Simulation summary

rutile-type IrO2
functional: r²SCAN
c-axis resistivity–mean free path product: 16.12 10⁻¹⁶ Ω m²

alpha-WC, at 7.5 gigapascals
functional: LDA
c-axis resistivity–mean free path product: 26.27 10⁻¹⁶ Ω m²

Pt2In3 in P-3m1
functional: r²SCAN
c-axis resistivity–mean free path product: 28.74 10⁻¹⁶ Ω m²

CuAl2 in P-3m1
functional: GGA-PBEsol
c-axis resistivity–mean free path product: 13.75 10⁻¹⁶ Ω m²

C15 ZrZn2 in Fd-3m, -3% uniaxial strain along [001]
functional: GGA-PBEsol
c-axis resistivity–mean free path product: 9.883 10⁻¹⁶ Ω m²
energy relative to the unstrained structure: 7.127 meV atom⁻¹
uniaxial stress σ (positive in tension): -4.844 GPa

TaTiNbN3 in I4mm, in the HfTiNbN3 lattice
functional: r²SCAN
c-axis resistivity–mean free path product: 9.066 10⁻¹⁶ Ω m²

TaSi2C3 in P3m1
functional: r²SCAN
c-axis resistivity–mean free path product: 16.36 10⁻¹⁶ Ω m²

Mg2Ni3P in R-3m
functional: GGA-PBEsol
c-axis resistivity–mean free path product: 5.972 10⁻¹⁶ Ω m²

AlB2-type ZrB2
functional: r²SCAN
c-axis resistivity–mean free path product: 24.95 10⁻¹⁶ Ω m²

TiNb2N3 in P-6m2, in the TiW2N3 lattice
functional: GGA-PBEsol
c-axis resistivity–mean free path product: 90.90 10⁻¹⁶ Ω m²

TaVGe in P3m1
functional: GGA-PBEsol
c-axis resistivity–mean free path product: 15.66 10⁻¹⁶ Ω m²

hexagonal TiB2, under biaxial strain of -1% in the (0001) plane
functional: GGA-PBE
c-axis resistivity–mean free path product: 26.10 10⁻¹⁶ Ω m²
energy relative to the unstrained structure: 3.730 meV atom⁻¹
mean in-plane stress σ_∥ (positive = tensile): -6.974 GPa

B2 RuAl
functional: r²SCAN
c-axis resistivity–mean free path product: 5.625 10⁻¹⁶ Ω m²

LaRuSi3 in I4mm
functional: GGA-PBEsol
c-axis resistivity–mean free path product: 12.34 10⁻¹⁶ Ω m²

LaRu2Si2 in I4/mmm, in the LaNi2Si2 lattice
functional: r²SCAN
c-axis resistivity–mean free path product: 8.548 10⁻¹⁶ Ω m²

WMoGe4 in P4/mmm
functional: GGA-PBEsol
c-axis resistivity–mean free path product: 21.18 10⁻¹⁶ Ω m²